First-principles data

| Compound | Space group | Case | Theory | net magnetic moment μ [μB per atom] |
|---|---|---|---|---|
| Ni2Cu | C2/c | (001) surface, 6.1 Å film | r²SCAN+rVV10 | 0.5 |
| HfCoNiGa | F-43m | (110) slab, 8.5 Å film | DFT-PBEsol | 0.0 |
| TiVRhGa | F-43m | - | DFT-r2SCAN | 0.7 |
| Co8Si | I4/mmm | (110) surface, 5.2 Å film | DFT-PBEsol | 1.4 |